At the r2SCAN shifted to the HSE06 gap + spin-orbit coupling level, tetragonal Ac1 Bi1 O8 V2 [I4̄m2] shows a n(E ⊥ c) at 589 nm of 2.12 and a c-axis refractive index at 589 nm of 2.36.

At the r2SCAN shifted to the HSE06 gap level, monoclinic Na1 O7 P2 Ru1 [C2] shows a real part of the refractive index at 589 nm with the electric field 19° off the a axis of 1.89, a n (E ∥ b, λ = 589 nm) of 1.94 and a refractive index at 589 nm at 30° to the c axis of 1.98.

At the r2SCAN shifted to the HSE06 gap + spin-orbit coupling level, KLuTe2 [P63/mmc] shows a n(E ⊥ c) at 589 nm of 2.85 and a c-axis refractive index at 589 nm of 2.59.

At the r2SCAN shifted to the HSE06 gap + spin-orbit coupling level, rhombohedral Bi1 Na1 S1 Te1 [R3m] shows a n(E ⊥ c) at 589 nm of 4.02 and a c-axis refractive index at 589 nm of 3.91.

According to r2SCAN+U+rVV10 shifted to the HSE06 gap, trigonal Br6 Cr1 Cs2 Na1 [P3̄m1] has a n(E ⊥ c) at 589 nm of 1.92 and a c-axis refractive index at 589 nm of 1.89.

According to r2SCAN shifted to the HSE06 gap, Ba2ZnSc(BO3)3 [P-1] has a real part of the refractive index at 589 nm with the electric field 34° off the a axis of 1.74, a c-axis refractive index at 589 nm of 1.79 and a refractive index at 589 nm in a direction 55° from the b axis of 1.80.

According to r2SCAN shifted to the HSE06 gap, monoclinic K3 Na1 O8 Se2 [C2/c] has a na(589 nm) of 1.61, a n (E ∥ b, λ = 589 nm) of 1.61 and a c-axis refractive index at 589 nm of 1.63.

At the r2SCAN+rVV10 shifted to the HSE06 gap level, tetragonal Ca1 Cs2 Eu1 Sb2 [P4̄m2] shows a n(E ⊥ c) at 589 nm of 2.70 and a c-axis refractive index at 589 nm of 2.75.

At the r2SCAN+U shifted to the HSE06 gap level, Sn2VF6 [P-3m1] shows a n(E ⊥ c) at 589 nm of 1.94 and a c-axis refractive index at 589 nm of 1.76.

At the r2SCAN shifted to the HSE06 gap level, tetragonal Ca4 Cd1 O5 [I4/m] shows a n(E ⊥ c) at 589 nm of 1.94 and a c-axis refractive index at 589 nm of 1.95.

According to r2SCAN shifted to the HSE06 gap, Fr3(B12H12)At [R-3m] has a n(E ⊥ c) at 589 nm of 1.83 and a c-axis refractive index at 589 nm of 1.82.

According to r2SCAN shifted to the HSE06 gap, NiAs-type MnSe has a n(E ⊥ c) at 589 nm of 3.22 and a c-axis refractive index at 589 nm of 3.26. In experiments on MnSe (Fm-3m), the refractive index is 2.83 (extrapolated to infinite wavelength) and the refractive index is 2.83 (long-wavelength limit, n infinity).